First-principles data

We ran DFT-r2SCAN on Ba$_{3}$Sr$_{2}$In$_{4}$ [P$\bar{3}$m1, #164] and found that its shortest In–In distance is 3.22 Å, its nearest-neighbour bond length d(Sr–In) is 3.44 Å and its nearest-neighbour bond length d(Ba–In) is 3.49 Å. We ran r²SCAN+rVV10 on TlCdAsCl6 [P312] and found that its valence-band hole effective mass within the ab plane is 1.6 m₀ and its hole effective mass along the c axis is 1.2 m₀.